Relaxed structures from a DFT study of O on Sb's site at the Sb core of the 30° Shockley partial in GaSb (F-43m)

They can include metastable forms and reference structures, such as a clean host or a free molecule. Learned potentials proposed many of the starting structures, and made any amorphous part.

The defect in the dipole's cell (Ga288OSb287, charge +1), relaxed in r2SCAN:
576
Lattice="23.1983 -21.2788 1.0439 21.9976 21.2788 -0.9209 0 0 17.3492" pbc="T T T"
Sb 13.519 10.174 -0.39
Ga 31.15 11.186 -0.313
Sb 18.588 6.603 -0.199
Sb 26.154 6.652 -0.165
Ga 21.103 7.491 -0.164
Ga 28.654 7.556 -0.223
Sb 21.081 10.151 -0.175
Sb 28.65 10.228 -0.226
Ga 23.589 11.035 -0.169
Ga 16.045 11.05 -0.249
Sb 16.072 13.716 -0.219
Ga 26.091 14.578 -0.159
Ga 18.64 3.939 -0.13
Ga 26.214 3.991 -0.108
Sb 23.591 13.694 -0.127
Ga 18.596 14.595 -0.141
Sb 26.133 17.233 -0.074
Sb 18.663 17.254 -0.05
Ga 16.399 0.358 0.044
Ga 23.834 0.439 0.047
Ga 21.187 18.153 -0.018
Sb 13.943 -0.659 0.121
Ga 29.063 -3.096 0.26
Ga 11.699 -6.274 0.35
Sb 34.228 -3.877 0.432
Ga 34.212 -6.565 0.534
Sb 9.209 -7.407 0.628
Ga 6.624 -3.139 0.778
Ga 36.775 -3.034 0.93
Sb 6.653 -0.472 0.953
Ga 4.215 0.478 1.059
Sb 44.596 -0.459 1.189
Ga 42.119 0.447 1.25
Sb 4.574 3.115 1.307
Sb 36.935 -0.387 1.407
Ga 7.14 3.95 1.37
Sb 7.19 6.621 1.475
Ga 37.313 4.07 1.618
Sb 37.35 6.713 1.651
Ga 9.72 7.489 1.69
Sb 12.366 3.013 1.829
Sb 34.831 3.228 1.822
Ga 32.364 7.586 1.79
Sb 32.344 10.236 1.823
Ga 12.259 11.092 1.751
Ga 14.867 3.96 1.947
Sb 14.812 6.621 1.859
Sb 29.892 6.652 1.933
Sb 17.312 10.168 1.933
Ga 27.348 11.037 1.948
Sb 10.408 -0.683 2.009
Ga 29.95 3.991 2
Sb 22.373 6.619 2.013
Ga 17.329 7.507 1.954
Ga 24.877 7.502 2.003
Sb 24.848 10.156 1.993
Ga 19.828 11.048 1.99
Sb 19.841 13.708 2.031
Sb 27.338 13.688 1.986
Sb 32.52 -0.434 2.129
Sb 19.932 3.081 2.062
Sb 27.466 3.095 2.062
Ga 22.439 3.965 2.072
Ga 22.352 14.593 2.052
Sb 22.409 17.251 2.144
Ga 24.917 18.152 2.125
Sb 25.131 -0.452 2.205
Ga 12.796 0.407 2.247
Ga 20.083 0.433 2.229
Ga 27.624 0.438 2.163
Ga 22.766 -17.266 2.348
Ga 17.625 -3.105 2.316
Sb 17.583 -0.456 2.276
Sb 20.263 -18.166 2.379
Sb 22.833 -14.611 2.425
Ga 25.344 -13.727 2.438
Sb 20.327 -7.522 2.44
Ga 22.829 -6.64 2.428
Sb 15.093 -4.036 2.379
Sb 22.759 -3.986 2.358
Ga 25.266 -3.105 2.366
Ga 17.848 -13.702 2.486
Sb 17.853 -11.053 2.507
Sb 25.37 -11.069 2.466
Ga 20.352 -10.175 2.463
Ga 27.887 -10.192 2.515
Sb 27.88 -7.532 2.486
Ga 15.314 -6.667 2.533
Sb 30.352 -3.98 2.472
Ga 32.863 -3.053 2.528
Ga 12.806 -10.086 2.588
Sb 12.776 -7.383 2.572
Ga 30.395 -6.641 2.571
Sb 32.945 -11.107 2.683
Sb 35.48 -7.505 2.738
Ga 34.809 0.713 2.657
Ga 7.844 -6.743 2.823
Ga 38.012 -6.654 2.983
Sb 7.716 -4.095 2.96
Ga 8.097 0.423 3.024
Sb 38.068 -3.991 3.072
Ga 10.08 -3.063 3.061
Ga 40.617 -3.125 3.172
Sb 3.051 -0.461 3.232
Ga 0.575 0.455 3.292
Sb 40.888 -0.469 3.404
Ga 38.421 0.401 3.503
Sb 8.441 3.044 3.541
Sb 38.536 3.095 3.727
Ga 36.093 7.622 3.814
Ga 11.009 3.862 3.925
Sb 11 6.557 3.89
Sb 13.52 10.173 3.948
Ga 33.626 4.184 3.979
Sb 33.588 6.797 3.972
Ga 13.518 7.492 4.002
Ga 31.09 11.055 4.024
Sb 18.6 6.627 4.14
Ga 28.634 7.517 4.11
Sb 28.596 10.169 4.111
Ga 16.043 11.057 4.089
Sb 16.063 13.725 4.123
Sb 16.152 3.088 4.162
Sb 31.209 3.1 4.152
Ga 18.668 3.972 4.214
Ga 26.201 3.967 4.225
Sb 26.14 6.623 4.169
Ga 21.113 7.506 4.174
Sb 21.09 10.163 4.16
Ga 23.598 11.045 4.167
Sb 23.606 13.702 4.206
Ga 18.587 14.597 4.204
Ga 26.11 14.587 4.181
Ga 31.277 0.415 4.306
Sb 23.708 3.083 4.251
Sb 26.118 17.246 4.288
Sb 18.644 17.257 4.303
Ga 21.164 18.153 4.329
Sb 21.379 -0.452 4.384
Sb 28.807 -0.453 4.387
Ga 16.298 0.447 4.429
Ga 23.872 0.432 4.364
Sb 24 -18.161 4.51
Ga 26.522 -17.262 4.526
Sb 18.937 -3.989 4.496
Ga 21.453 -3.105 4.491
Ga 19.021 -17.269 4.566
Sb 19.083 -14.611 4.635
Sb 26.596 -14.607 4.61
Ga 21.583 -13.723 4.601
Sb 21.6 -11.066 4.628
Ga 24.106 -10.183 4.629
Sb 24.089 -7.527 4.606
Ga 26.6 -6.652 4.637
Ga 19.07 -6.637 4.603
Sb 26.54 -3.997 4.557
Ga 14.003 -3.116 4.62
Ga 29.048 -3.099 4.602
Sb 13.796 -0.474 4.556
Ga 29.125 -13.739 4.674
Sb 29.161 -11.072 4.696
Sb 14.085 -11.002 4.735
Ga 16.599 -10.18 4.684
Sb 16.584 -7.535 4.675
Ga 31.686 -10.184 4.822
Sb 31.701 -7.506 4.765
Ga 11.537 -6.665 4.831
Sb 34.249 -3.879 4.767
Ga 34.222 -6.567 4.867
Sb 9.066 -7.574 4.992
Sb 11.536 -3.995 4.995
Ga 6.606 -3.126 5.207
Ga 36.821 -3.076 5.248
Ga 34.898 0.709 5.171
Sb 6.902 -0.472 5.252
Ga 4.399 0.46 5.355
Sb 44.512 -0.457 5.563
Ga 42.032 0.45 5.638
Sb 4.591 3.114 5.637
Sb 37.181 -0.455 5.69
Ga 7.136 3.973 5.7
Sb 7.195 6.638 5.801
Ga 37.335 4.088 5.9
Sb 37.35 6.733 5.962
Ga 9.728 7.491 6.019
Sb 34.872 3.21 6.069
Ga 12.26 11.096 6.088
Sb 12.325 3.024 6.195
Sb 14.802 6.618 6.205
Ga 32.35 7.577 6.18
Sb 32.339 10.214 6.185
Ga 14.852 3.953 6.296
Ga 29.936 3.983 6.3
Sb 22.378 6.623 6.349
Sb 29.878 6.64 6.274
Ga 17.325 7.506 6.293
Ga 24.879 7.499 6.338
Sb 17.312 10.167 6.268
Sb 24.841 10.152 6.333
Ga 19.83 11.045 6.326
Ga 27.338 11.025 6.295
Sb 27.319 13.675 6.34
Sb 32.746 -0.374 6.408
Sb 19.949 3.092 6.4
Sb 27.453 3.086 6.402
Ga 22.45 3.97 6.411
Sb 19.848 13.704 6.365
Ga 22.36 14.592 6.386
Ga 20.126 0.444 6.533
Ga 27.569 0.432 6.544
Sb 22.404 17.25 6.482
Ga 24.901 18.162 6.479
Sb 17.646 -0.455 6.555
Sb 25.089 -0.46 6.569
Sb 20.246 -18.163 6.722
Ga 22.754 -17.263 6.69
Sb 22.735 -3.989 6.678
Ga 17.75 -3.107 6.697
Ga 25.245 -3.112 6.694
Sb 22.826 -14.608 6.764
Ga 17.853 -13.703 6.816
Ga 25.337 -13.717 6.777
Sb 17.851 -11.056 6.842
Sb 25.37 -11.06 6.803
Ga 20.348 -10.172 6.797
Sb 20.323 -7.519 6.777
Sb 27.89 -7.521 6.82
Ga 15.324 -6.666 6.842
Ga 22.825 -6.642 6.766
Sb 15.271 -4.015 6.771
Sb 30.374 -3.958 6.803
Ga 32.89 -3.012 6.848
Ga 12.566 0.425 6.777
Ga 12.846 -10.216 6.949
Ga 27.89 -10.184 6.852
Sb 12.84 -7.576 6.94
Ga 30.409 -6.625 6.903
Sb 32.948 -11.106 7.017
Sb 35.476 -7.501 7.08
Ga 7.808 -6.734 7.19
Ga 38.006 -6.648 7.334
Sb 7.799 -4.096 7.319
Ga 10.272 -3.249 7.256
Sb 38.053 -3.983 7.442
Ga 40.599 -3.109 7.53
Sb 3.103 -0.449 7.503
Ga 7.932 0.489 7.534
Ga 0.626 0.459 7.575
Sb 10.285 -0.652 7.787
Sb 40.764 -0.442 7.802
Ga 38.276 0.502 7.941
Sb 8.392 3.097 7.898
Sb 38.5 3.168 8.075
Sb 10.989 6.582 8.236
Ga 36.107 7.566 8.169
Ga 10.979 3.897 8.278
Ga 33.638 4.011 8.294
Sb 33.623 6.668 8.3
Ga 13.514 7.503 8.343
Sb 13.522 10.181 8.286
Ga 16.049 11.055 8.427
Ga 31.074 11.06 8.362
Sb 16.174 3.089 8.496
Sb 31.172 3.12 8.48
Ga 18.677 3.986 8.547
Sb 18.609 6.638 8.477
Sb 26.129 6.621 8.51
Ga 21.12 7.512 8.512
Ga 28.623 7.5 8.452
Sb 21.089 10.167 8.5
Sb 28.592 10.152 8.451
Ga 23.595 11.045 8.507
Sb 16.076 13.72 8.457
Ga 18.6 14.599 8.536
Ga 26.093 14.586 8.525
Ga 31.401 0.476 8.551
Sb 23.708 3.082 8.594
Ga 26.202 3.968 8.567
Sb 23.595 13.702 8.551
Sb 26.121 17.241 8.623
Sb 18.672 17.258 8.635
Sb 21.339 -0.452 8.74
Sb 28.907 -0.448 8.684
Ga 23.828 0.43 8.721
Ga 16.467 0.453 8.728
Ga 21.199 18.154 8.681
Sb 24.007 -18.159 8.84
Ga 21.497 -3.104 8.849
Sb 14.024 -0.481 8.826
Ga 19.016 -17.265 8.912
Ga 26.526 -17.26 8.856
Sb 26.599 -14.605 8.94
Ga 21.577 -13.721 8.941
Sb 24.096 -7.524 8.94
Ga 19.066 -6.644 8.947
Sb 19.006 -3.991 8.874
Sb 26.537 -3.99 8.887
Ga 29.053 -3.099 8.929
Sb 19.075 -14.609 8.975
Ga 29.127 -13.738 9.009
Sb 21.599 -11.063 8.963
Sb 29.16 -11.071 9.033
Ga 16.596 -10.191 9.022
Ga 24.107 -10.181 8.968
Sb 16.574 -7.539 9.006
Ga 26.608 -6.647 8.971
Ga 14.04 -3.141 8.953
Sb 14.098 -11.066 9.114
Sb 31.694 -7.505 9.104
Sb 34.228 -3.875 9.106
Ga 31.685 -10.185 9.158
Ga 11.605 -6.824 9.157
Ga 34.213 -6.563 9.207
Sb 9.081 -7.587 9.323
Sb 11.641 -4.212 9.255
Ga 6.6 -3.122 9.505
Ga 36.776 -3.031 9.604
Sb 6.648 -0.448 9.641
Ga 4.211 0.485 9.742
Sb 44.599 -0.456 9.871
Ga 42.121 0.449 9.928
Sb 4.563 3.125 9.984
Sb 36.935 -0.382 10.08
Ga 7.116 3.994 10.057
Sb 7.181 6.652 10.155
Ga 37.311 4.073 10.297
Sb 37.345 6.716 10.335
Ga 9.719 7.498 10.368
Ga 12.26 11.096 10.427
Sb 12.366 3.045 10.507
Sb 34.828 3.23 10.5
Sb 14.817 6.636 10.537
Ga 32.358 7.562 10.47
Sb 32.343 10.2 10.499
Ga 14.872 3.978 10.623
Sb 29.886 6.633 10.61
Ga 17.335 7.519 10.631
Sb 17.318 10.178 10.61
Ga 27.342 11.034 10.628
Sb 10.374 -0.665 10.709
Sb 19.944 3.091 10.738
Sb 27.461 3.086 10.739
Ga 29.946 3.977 10.678
Sb 22.376 6.624 10.69
Ga 24.878 7.502 10.681
Sb 24.845 10.156 10.671
Ga 19.835 11.055 10.668
Sb 19.848 13.715 10.709
Sb 27.338 13.685 10.668
Ga 22.359 14.598 10.733
Sb 32.518 -0.432 10.804
Ga 27.62 0.432 10.839
Ga 22.446 3.971 10.75
Sb 22.441 17.254 10.843
Ga 24.963 18.15 10.846
Sb 25.128 -0.458 10.881
Ga 12.746 0.441 10.943
Ga 20.099 0.443 10.91
Ga 22.764 -17.264 11.025
Sb 22.758 -3.989 11.035
Ga 17.77 -3.103 11.045
Ga 25.264 -3.11 11.042
Sb 17.612 -0.452 10.954
Sb 20.26 -18.164 11.055
Sb 22.831 -14.609 11.1
Ga 25.343 -13.725 11.115
Sb 25.367 -11.067 11.141
Ga 20.352 -10.177 11.137
Sb 20.336 -7.524 11.111
Ga 22.835 -6.642 11.101
Sb 15.298 -4.02 11.107
Sb 30.346 -3.98 11.144
Ga 17.847 -13.711 11.161
Sb 17.854 -11.063 11.179
Ga 27.886 -10.194 11.192
Sb 27.877 -7.532 11.161
Ga 15.325 -6.671 11.182
Ga 30.393 -6.642 11.245
Ga 32.858 -3.052 11.201
Ga 12.852 -10.233 11.319
Sb 12.848 -7.597 11.327
Ga 34.808 0.714 11.334
Sb 32.945 -11.1 11.359
Sb 35.48 -7.502 11.413
Ga 10.333 -3.246 11.356
Ga 7.833 -6.724 11.513
Sb 7.856 -4.082 11.601
Ga 38.013 -6.652 11.658
Sb 38.066 -3.989 11.747
Ga 8.119 0.459 11.691
Ga 40.615 -3.124 11.851
Sb 3.059 -0.459 11.919
Ga 0.58 0.455 11.975
Sb 40.887 -0.468 12.081
Ga 38.42 0.402 12.18
Sb 8.431 3.071 12.208
Sb 38.536 3.096 12.406
Ga 36.102 7.593 12.529
Ga 10.997 3.877 12.598
Sb 10.998 6.568 12.569
Sb 13.52 10.176 12.625
Ga 33.624 4.181 12.662
Sb 33.587 6.792 12.657
Ga 13.518 7.496 12.68
Ga 31.095 11.058 12.69
Sb 16.152 3.084 12.832
Sb 31.208 3.098 12.832
Sb 18.602 6.628 12.816
Sb 26.142 6.624 12.846
Ga 28.636 7.517 12.784
Sb 21.095 10.167 12.838
Sb 28.602 10.168 12.784
Ga 16.043 11.059 12.766
Ga 23.604 11.051 12.846
Sb 16.062 13.727 12.799
Sb 23.711 3.084 12.93
Ga 18.667 3.972 12.887
Ga 26.203 3.969 12.902
Ga 21.115 7.509 12.851
Sb 23.616 13.71 12.885
Ga 18.587 14.597 12.88
Ga 26.121 14.599 12.856
Ga 23.877 0.434 13.043
Ga 31.275 0.414 12.984
Sb 18.645 17.255 12.978
Sb 26.253 17.254 12.984
Ga 21.166 18.151 13.007
Sb 21.389 -0.453 13.065
Sb 28.805 -0.454 13.063
Ga 16.291 0.439 13.091
Sb 24 -18.161 13.188
Ga 19.02 -17.269 13.244
Ga 26.522 -17.262 13.208
Sb 18.997 -3.996 13.229
Sb 26.538 -3.998 13.235
Ga 21.494 -3.105 13.198
Sb 13.795 -0.497 13.215
Sb 19.082 -14.611 13.313
Sb 26.596 -14.607 13.29
Ga 21.582 -13.723 13.278
Sb 21.599 -11.066 13.304
Ga 24.106 -10.183 13.307
Sb 16.607 -7.549 13.323
Sb 24.088 -7.527 13.284
Ga 26.6 -6.653 13.315
Ga 19.09 -6.645 13.28
Ga 14.04 -3.148 13.261
Ga 29.046 -3.101 13.278
Ga 29.123 -13.737 13.365
Sb 29.159 -11.07 13.379
Ga 16.61 -10.191 13.359
Sb 31.698 -7.504 13.44
Sb 34.244 -3.879 13.44
Sb 14.108 -11.043 13.482
Ga 31.684 -10.182 13.499
Ga 11.57 -6.672 13.469
Ga 34.219 -6.566 13.542
Sb 11.577 -4.019 13.568
Sb 9.087 -7.575 13.66
Ga 34.896 0.706 13.848
Ga 6.805 -3.155 13.873
Ga 36.815 -3.077 13.921
Sb 6.933 -0.489 13.905
Ga 4.425 0.447 14.037
Sb 44.51 -0.459 14.239
Ga 42.031 0.451 14.315
Sb 4.604 3.104 14.313
Sb 37.18 -0.457 14.365
Ga 7.152 3.952 14.391
Sb 7.199 6.622 14.489
Ga 37.34 4.074 14.59
Sb 34.873 3.206 14.748
Sb 37.359 6.715 14.665
Ga 9.726 7.492 14.698
Ga 12.258 11.096 14.764
Sb 12.313 2.994 14.859
Sb 14.796 6.6 14.879
Ga 32.354 7.593 14.861
Sb 17.309 10.159 14.944
Sb 32.343 10.238 14.861
Ga 14.837 3.929 14.965
Ga 29.939 3.993 14.979
Sb 22.379 6.622 15.025
Sb 29.884 6.653 14.951
Ga 17.317 7.495 14.968
Ga 24.881 7.502 15.014
Sb 24.849 10.154 15.01
Ga 19.827 11.04 15.002
Ga 27.349 11.03 14.969
Sb 19.847 13.7 15.04
Sb 27.327 13.676 15.011
Sb 32.745 -0.376 15.085
Sb 19.944 3.086 15.074
Sb 27.458 3.093 15.079
Ga 22.447 3.969 15.088
Ga 22.358 14.59 15.059
Sb 22.423 17.248 15.146
Ga 24.932 18.151 15.125
Sb 17.639 -0.462 15.222
Sb 25.095 -0.457 15.247
Ga 20.122 0.44 15.208
Ga 27.574 0.437 15.222
Sb 20.247 -18.163 15.399
Ga 22.755 -17.264 15.367
Sb 22.827 -14.608 15.441
Ga 22.828 -6.642 15.448
Sb 15.244 -4.04 15.438
Sb 22.755 -3.989 15.38
Ga 17.734 -3.105 15.396
Ga 25.261 -3.109 15.384
Ga 12.556 0.387 15.44
Ga 17.855 -13.701 15.497
Ga 25.338 -13.718 15.456
Sb 17.856 -11.053 15.525
Sb 25.37 -11.061 15.48
Ga 20.354 -10.175 15.478
Ga 27.889 -10.184 15.533
Sb 20.327 -7.522 15.461
Sb 27.889 -7.521 15.499
Ga 15.353 -6.678 15.479
Sb 30.374 -3.959 15.478
Ga 32.889 -3.014 15.524
Sb 12.849 -7.497 15.618
Ga 30.408 -6.625 15.58
Sb 32.946 -11.106 15.695
Ga 12.833 -10.164 15.662
Sb 35.474 -7.502 15.755
Ga 7.814 -6.743 15.858
Ga 38.003 -6.649 16.009
Sb 8.008 -4.122 16.047
Sb 38.047 -3.984 16.114
Ga 10.643 -3.504 16.063
Ga 40.591 -3.112 16.198
Sb 3.108 -0.459 16.171
Ga 7.985 0.388 16.193
Ga 0.631 0.457 16.248
Sb 10.342 -0.842 16.451
Sb 40.763 -0.448 16.476
Ga 38.276 0.491 16.617
Sb 8.431 3.021 16.568
Sb 38.508 3.153 16.756
Ga 10.991 3.882 16.948
Sb 10.99 6.569 16.909
Ga 36.102 7.587 16.853
Ga 33.64 4.016 16.969
Sb 33.625 6.677 16.977
Ga 13.513 7.495 17.015
Ga 31.404 0.48 17.227
Sb 16.127 3.018 17.167
Sb 31.175 3.126 17.156
O 11.893 -4.31 17.334
Sb 23.718 3.095 17.268
Sb 21.34 -0.447 17.414
Sb 28.912 -0.445 17.36
Sb 24.013 -18.161 17.514
Ga 26.534 -17.268 17.528
Ga 13.668 -3.413 17.509
Ga 21.485 -3.097 17.535
Ga 19.017 -17.265 17.589
Sb 26.603 -14.611 17.615
Ga 21.58 -13.722 17.618
Sb 21.603 -11.065 17.643
Ga 24.109 -10.181 17.645
Sb 24.097 -7.524 17.62
Ga 19.058 -6.646 17.625
Sb 18.983 -3.991 17.563
Sb 26.55 -3.987 17.57
Sb 19.079 -14.608 17.654
Ga 29.131 -13.747 17.689
Sb 29.162 -11.078 17.711
Ga 16.598 -10.173 17.7
Sb 16.56 -7.523 17.685
Ga 26.609 -6.645 17.65
Sb 14.094 -11.032 17.802
Ga 31.684 -10.186 17.834
Sb 31.694 -7.507 17.779
